{"formula": "gas-phase reaction ScCp2(OiPr) → ScCp2 + OiPr", "xc": "PBE0-D3(BJ)", "length of the Sc-O bond to the dissociating ligand before dissociation [angstrom]": 1.888, "overall Wiberg-Mayer bond order between the leaving ligand and the rest of the complex": 0.91, "compliance-based force constant of the bond that breaks [N/m]": 267, "QTAIM charge of the leaving ligand in the reactant [e]": -0.68, "bond snapping energy (electronic, unrelaxed fragments) [kJ mol⁻¹]": 466}
{"formula": "beta-Ga2O3", "sg": "C2/m", "case": "Te on O's site, on the O site with 3 Ga neighbours at a mean 1.91 Å, net spin 1 μB at charge +3 and 0 μB at charge +2", "xc": "r²SCAN + one-dimensional multiphonon theory with HSE06 coupling", "remark": "one charge is never the lowest (negative U); the host also self-traps holes; the repulsion is overstated; such values missed their lab check badly, and real capture can be far faster", "hole capture cross section by direct multiphonon emission at 300 K for the defect in charge state +2 [cm²]": 2.4e-24}
{"formula": "H2O* + F* → HF* + OH* on Mo(110)", "xc": "RPBE//rev-vdW-DF2", "remark": "not checked against measurements", "energy of reaction with all species adsorbed separately [eV]": 0.29}
{"formula": "La on Al's site in a stack of amorphous Al2O3 between TiN(001) electrodes with 5.2 more O per nm²", "case": "8.9 Å from the electrode's outer plane at interface 2, in the amorphous Al2O3, at a site bonded to 4 O, 8.6×10¹³ per cm²", "xc": "LAK", "remark": "one site in one model; includes another atom's leaving its site", "charge state adopted at the electrode's Fermi energy [e]": 0.00, "number of electrons transferred from the defect to the electrode (Bader)": 0.07, "Bader charge of the La atom [e]": 2.15}
{"formula": "(0001) surface of β-Si3N4 bearing 6.0 Si-H bonds and 6.0 NH groups per square nanometer", "case": "Mo(CO)6 adsorbed, in-plane cell area 1.50 nm²", "xc": "rev-vdW-DF2//r²SCAN+rVV10", "remark": "not checked against measurements", "molecular adsorption energy (negative if bound) [eV]": -0.38}
{"formula": "Si(100)-(2×1), with one H on each dimer atom", "case": "etch step (*Si)2(*SiH)SiH + H2O(g) + H2O(g) → (*Si)2(*SiH)Si(OH) + H2(g) + H2O(g) (H2O replacing H, with a second H2O as the proton's relay), 1.18 nm² cell", "xc": "r²SCAN+rVV10", "remark": "this method missed its lab check on barriers", "forward activation barrier starting from the adsorbed reactant [eV]": 1.20, "TS energy relative to separated reactants [eV]": 0.54, "Ea,rev (from the adsorbed products) [eV]": 1.61, "maximum energy climb along the path through desorption, from any state to a later one [eV]": 1.20}
{"formula": "amorphous phase of SiO2", "case": "one Xe atom, passing through a ring of 7 Si and 7 O at one periodic cell's bottleneck, centred 2.07 Å from the nearest atom of the undisturbed structure, closest contact 2.79 Å between Xe of the gas and O of the glass", "xc": "transition-state theory on r²SCAN+rVV10", "remark": "not checked against measurements; a learned potential made the glass; uncertain by an order of magnitude or more; a real film may be far more permeable", "base-10 logarithm of the gas permeability of that cell in mol/(m·s·Pa) at 25 °C in the dilute limit": -60.9, "base-10 logarithm of the gas permeability of that cell in mol/(m·s·Pa) at 200 °C in the dilute limit": -43.8, "base-10 logarithm of the gas permeability of that cell in mol/(m·s·Pa) at 400 °C in the dilute limit": -35.1, "base-10 logarithm of the gas permeability of that cell in mol/(m·s·Pa) at 900 °C in the dilute limit": -26.4}
{"formula": "*Al(CH3)2ClF → *Al(CH3)2F + *Cl on the Al/Rh-terminated RhAl(110) facet", "xc": "harmonic transition-state theory on RPBE//rev-vdW-DF2", "lg(k_fwd/s⁻¹) at 200 °C": 8.3, "lg(k_fwd/s⁻¹) at 300 °C": 9.1, "lg(k_fwd/s⁻¹) at 400 °C": 9.7, "base-10 logarithm of the per-site reverse rate constant in s⁻¹ at 300 °C and unit coverages": 8.7}
{"formula": "third intermediate in the aqueous cleavage of the Ge-O bond of GeF3-OGe(OH)3 (a cluster model of GeO2) by HF", "case": "3 further explicit waters, etchant at 1 mol/L, associative path; at this point: adduct", "xc": "B3LYP-D4/C-PCM", "interatomic distance r(Ge-O) for the bond to the departing group [angstrom]": 1.962}
{"formula": "GaN", "case": "Ni_{i} center, charge +1, spin 1/2, about Cs symmetry, nucleus: N with 1 Ni at 1.92 Å and 4 Ga at 1.93 to 2.10 Å, 1.92 Å from the atom with the most spin", "xc": "HSE06", "¹⁴N Fermi contact hyperfine constant [MHz]": 3.39, "axial part b of the ¹⁴N hyperfine interaction (A∥ = a_iso + 2b) [MHz]": 3.30, "¹⁴N NQCC [MHz]": -0.54, "η_EFG": 0.37, "integrated spin magnetization in the atom's Voronoi volume [electrons]": 0.064, "local s-channel spin population (PAW-sphere projection) [electrons]": 0.002}
{"formula": "a vacancy of N at the 180° domain wall on (21-30) in wurtzite AlN", "case": "an IDB* with a kink every 2½ cells, whose step moves those kinks, charge +1, one defect per 82 Å² of wall", "xc": "r²SCAN on r²SCAN+rVV10 geometries", "remark": "not checked against measurements; uncorrected for its images' field, which can attract the wall", "Eb (wall step through the defect, easier direction) [eV]": 0.647, "barrier to the wall stepping through the defect in the less favorable direction [eV]": 0.648, "overall barrier to wall passage through the defect, lower-barrier direction [eV]": 1.252, "overall activation energy for the domain wall to cross the defect, harder direction [eV]": 1.290}
{"formula": "gas-phase reaction HfCp(NMe2)3 + H2O → HfCp(NMe2)2(OH) + HNMe2", "xc": "ωB97M-V//PBE0-D3(BJ)", "remark": "not checked against measurements", "molar enthalpy of reaction, Δ_rH_m, at 298 K [kJ mol⁻¹]": -59.2, "reaction free energy at 298 K and 1 bar [kJ mol⁻¹]": -68, "reaction free energy at 500 K and 1 bar [kJ mol⁻¹]": -75, "reaction free energy at 700 K and 1 bar [kJ mol⁻¹]": -83}
{"formula": "hydroxylated wurtzite ZnO(0001), with 5.6 bridging OH per nm²", "case": "reaction O-H* + ZnEt2 → O-ZnEt* + C2H6 (first ligand exchange), 1.08 nm² cell", "xc": "r²SCAN+rVV10", "remark": "not checked against measurements; other bonds change too; the polar slab has an unscreened field", "energy change on going from the separated reactants to the separated products [eV]": -1.47, "energy needed to release the adsorbed product into the gas phase [eV]": 0.44}
{"formula": "gas-phase reaction HfCl3(OH) → HfCl3 + OH", "xc": "a collision-limit estimate on ωB97M(2)//PBE0-D3(BJ)", "remark": "not checked against measurements", "log10 of an upper bound on the high-pressure rate constant in s⁻¹ at 200 °C": -44.0, "log10 of an upper bound on the high-pressure rate constant in s⁻¹ at 300 °C": -33.4, "log10 of an upper bound on the high-pressure rate constant in s⁻¹ at 400 °C": -25.9}
{"formula": "amorphous oxide of In and Ga in the atomic ratio 1:5", "case": "O atom (bonded to 1 In and 2 Ga; 3.93 Å from the defect) at an O vacancy holding one H (charge -1; as H on metal; the missing O was bonded to 1 In and 2 Ga; nearest metals Ga at 1.9 Å, In at 2.0 Å, Ga at 2.4 Å, Ga at 3.4 Å and Ga at 3.6 Å)", "xc": "r²SCAN", "remark": "such values missed their lab check; a learned potential made the glass; metals trap two of the electrons, and in HSE06 such forms are almost never as stable as charge +1", "¹⁷O quadrupolar coupling constant C_Q [MHz]": 4.62, "quadrupolar asymmetry": 0.40}
{"formula": "a-HfO2 with a surface OH coverage of 6.7 per nm²", "case": "reaction O-H* + Hf(NMe2)4 → O-Hf(NMe2)3* + HNMe2 (Hf(NMe2)4 = tetrakis(dimethylamido)hafnium) at a full inhibitor layer of (diethylamino)trimethylsilane (bound by SiMe3(NEt2) + H* → SiC3H9* + C4H11N; 2.5 per nm²), in-plane cell area 1.19 nm²", "xc": "r²SCAN+rVV10", "remark": "one patch of a glass that a learned potential made", "length of the reacting H–N bond in the transition-state structure [angstrom]": 1.52, "length of the reacting Hf–O bond in the transition-state structure [angstrom]": 2.26, "length of the reacting O–H bond in the transition-state structure [angstrom]": 1.09, "length of the reacting Hf–N bond in the transition-state structure [angstrom]": 2.23}
{"formula": "O vacancy near an interface of the HfO2/SiO2/Si(110) stack", "case": "0.9 Å into the amorphous HfO2 from interface 2, the first interface of SiO2 with HfO2, at a site bonded to 3 Hf, Fermi level at the VBM of Si, against O2 molecules", "xc": "HSE06", "remark": "one site in one model; a lower structure may be missing; not checked against measurements", "E^f (q = +2) [eV]": 4.77}
{"formula": "wurtzite GaN:Hf with 12.5% cation-site substitution and 4.17% of cation sites vacant for charge compensation", "case": "no applied stress, one SQS realization with cell contents Ga40Hf6N48", "xc": "r²SCAN", "remark": "the same calculation in r2SCAN+rVV10 missed its lab check", "high-frequency relative permittivity ε∞ perpendicular to c": 5.57, "electronic dielectric constant along [0001]": 5.74}
{"formula": "the gas-phase dissociation SiMe3Cl → SiMe2Cl + CH3", "xc": "ωB97M-V//ωB97X-D3(BJ)", "remark": "not checked against measurements", "D_0 [eV]": 4.04}
{"formula": "gas-phase reaction BBr3(NCMe) → BBr3 + MeCN", "case": "NCMe: acetonitrile", "xc": "a collision-limit estimate on PBE0-D3(BJ)", "remark": "not checked against measurements", "log10 of an upper bound on the high-pressure rate constant in s⁻¹ at 200 °C": 12.0, "log10 of an upper bound on the high-pressure rate constant in s⁻¹ at 300 °C": 13.1}
{"formula": "amorphous In-Ga-Zn oxide (In:Ga:Zn = 1:1:2)", "case": "O atom (bonded to 1 In and 2 Ga; 3.69 Å from the defect) at interstitial H (charge -1; as a hydroxyl; nearest metals Ga at 2.4 Å, In at 2.6 Å, Zn at 2.9 Å, Ga at 3.1 Å and Ga at 3.3 Å)", "xc": "HSE06 on r²SCAN geometries", "remark": "such values missed their lab check; a learned potential made the glass; metals trap two of the electrons, and in HSE06 such forms are almost never as stable as charge +1; includes a lasting rearrangement of the glass", "¹⁷O quadrupolar coupling constant C_Q [MHz]": 6.19}
{"formula": "post-reaction complex of the ligand exchange MoF6 + Al(CH3)2Cl → MoClF5 + Al(CH3)2F in the gas phase", "case": "singlet state", "xc": "PBE0-D3(BJ)//ωB97X-D3(BJ)", "remark": "not checked against measurements", "relative enthalpy at 298 K (vs. separated reactants) [kJ mol⁻¹]": -46.7}
{"formula": "aqueous Si-O scission with NH3 as the etching species (Si(OH)2F-OSi(OH)3 cluster for SiO2)", "case": "3 additional explicit water molecules, 1 M etchant, associative mechanism", "xc": "ωB97M-V/SMD//B3LYP-D4", "remark": "this method missed its lab check", "electronic energy of INT3 (adduct) relative to the separated reactants [kJ mol⁻¹]": -17.7, "electronic energy ΔE of transition state 4 (Si–O bond rupture) referenced to the free reactants [kJ mol⁻¹]": -11.6, "E_elec(PC) rel. to isolated reactants [kJ mol⁻¹]": -67.5}
{"formula": "isolated neutral Mg–W diatomic system", "case": "lowest-energy state found, with respect to the isolated atoms", "xc": "scalar-relativistic LDA", "remark": "not checked against measurements; lacks spin-orbit coupling, which matters here", "V(r = 1.5 Å) [eV]": 13.60, "V(r = 1.6 Å) [eV]": 9.591, "V(r = 1.8 Å) [eV]": 4.574, "V(r = 2 Å) [eV]": 1.579, "V(r = 2.2 Å) [eV]": -0.074, "V(r = 2.4 Å) [eV]": -0.851}